{"compound": "IrO2", "space_group": "P42/mnm", "system": "Pt substituting for Ir, 1 in 8", "method": "r²SCAN", "a-axis lattice constant [angstrom]": 4.495, "c [angstrom]": 3.162, "⟨dNN⟩ (dopant site, 6-fold coordination) [angstrom]": 1.999, "change in cell volume per atom [%]": 0.343}